DFT results

[r²SCAN] monoclinic SnSi4C2Ge3 (space group Cm), Al_Si (next to 2 C), substitution level 1/12: electronic DOS in a window of about ±0.4 eV centered on the Fermi energy = 0.102 states/eV per atom
[optB88-vdW] orthorhombic Ta2Ru (space group Cmcm): electronic DOS in a window of about ±0.4 eV centered on the Fermi energy = 0.788 states/eV per atom
[r²SCAN] monoclinic PdNb2S6 (space group C2/m), neutral Vac_S (site 1 of 3), simulation box of 27 atoms: electronic DOS in a window of about ±0.4 eV centered on the Fermi energy = 0.284 states/eV per atom
[WC] hexagonal Mo2Ru3Ni (space group P-6m2): electronic DOS in a window of about ±0.4 eV centered on the Fermi energy = 1.167 states/eV per atom, maximum site-projected spin moment = 0.000 Bohr magnetons, spin polarization near the Fermi level = -2.53 %
[rMS-RPBEl] D019 Mn3Ga (space group P63/mmc), W substituting for Ga, 1 in 6 (remark: not the ground state; doubtful): electronic DOS in a window of about ±0.4 eV centered on the Fermi energy = 0.806 states/eV per atom, spin polarization near the Fermi level = -43.41 %, net μ_spin per cell = 60.04 Bohr magnetons, maximum site-projected spin moment = 3.433 Bohr magnetons
[HSE06] trigonal Ni3Cu5In4 (space group P-3m1): electronic DOS in a window of about ±0.4 eV centered on the Fermi energy = 0.300 states/eV per atom
[v2-sregTM] tetragonal Ni5InSe (space group P4/mmm), I_Se, substitution level 1/4: electronic DOS in a window of about ±0.4 eV centered on the Fermi energy = 0.667 states/eV per atom
[r²SCAN+D3(BJ)-ATM] orthorhombic VBr2I (space group Cmcm): electronic DOS in a window of about ±0.4 eV centered on the Fermi energy = 0.399 states/eV per atom, spin polarization near the Fermi level = 98.81 %, maximum site-projected spin moment = 1.952 Bohr magnetons
[r²SCAN+rVV10] tetragonal YNiCuSi2 (space group I-4m2), neutral Cu_Ni, simulation box of 25 atoms: electronic DOS in a window of about ±0.4 eV centered on the Fermi energy = 0.342 states/eV per atom
[LDA] hexagonal Ni7Ge4 (space group P-6m2), neutral Vac_Ge (10-fold site), simulation box of 33 atoms: electronic DOS in a window of about ±0.4 eV centered on the Fermi energy = 0.641 states/eV per atom
[r²SCAN-L] Ta2W3Mo2 (space group C2/m), Sc substituting for Ta, 25% Sc: electronic DOS in a window of about ±0.4 eV centered on the Fermi energy = 0.559 states/eV per atom
[vdW-DF] orthorhombic ScMnFeCoC (space group Pmmm): electronic DOS in a window of about ±0.4 eV centered on the Fermi energy = 0.881 states/eV per atom, spin polarization near the Fermi level = -35.50 %, maximum site-projected spin moment = 1.595 Bohr magnetons